{"compound": "HfZr3N2", "space_group": "P-3m1", "system": "(20-21) surface", "method": "r²SCAN", "work function [eV]": 3.47}
{"compound": "Mn2IrAu", "space_group": "P4/nmm", "method": "r²SCAN", "density [g/cm³]": 13.82, "cohesive energy [eV/atom]": 4.61, "states at Fermi level [per eV per atom]": 0.28}
{"compound": "rhombohedral K-Pd-Hg compound K3Pd8Hg", "space_group": "R-3m, #166", "method": "r²SCAN", "energy of formation [eV/atom]": -0.07}
{"compound": "triclinic MgFe5O9 (magnesium iron oxide)", "space_group": "P-1, #2", "method": "r2SCAN+U", "bulk modulus [GPa]": 196}